gas-phase reaction SiH3(NSi2H6) + H2O → SiH3(OH) + disilazane, NSi2H6: disilylamido by CCSD(T)//PBE0-D3(BJ) (remark: not checked against measurements) → enthalpy change of the reaction at 298 K -22.2 kJ mol⁻¹
gas-phase reaction AlCl2(NHEt) → AlHCl2 + HN=CHMe by r²SCAN-D4//PBE0-D3(BJ) (remark: not checked against measurements) → enthalpy change of the reaction at 298 K 184.5 kJ mol⁻¹
the gas-phase reaction Zn(C2H5)(dmap) → Zn(C2H5)(CH3) + CH3N(CH3)CH2CHO, dmap: 1-dimethylamino-2-propoxide by PBE0-D3(BJ) (remark: not checked against measurements) → molar reaction enthalpy at 298 K 157.8 kJ mol⁻¹, entropy of reaction at 298 K and 1 bar 216 J/(mol K)
gas-phase reaction GaMe2(NHiPr) → GaHMe2 + HN=CMe2 by ωB97M(2)//PBE0-D3(BJ) (remark: not checked against measurements) → enthalpy change of the reaction at 298 K 132.4 kJ mol⁻¹